We ran rVV10 on an ultrathin sheet of TiS2I2 [C2/m, #12] (3 layers) and found that its E_vac − E_CBM is 5.23 eV.